First-principles data

According to DFT-LDA, NbMo3Te8 (space group Pm) has a D(E) averaged from about 0.4 eV below to about 0.4 eV above EF of 0.354 states/eV per atom.